Within vdW-DF, a sheet of LiBr is found to have an E_vac − E_CBM of 1.69 eV.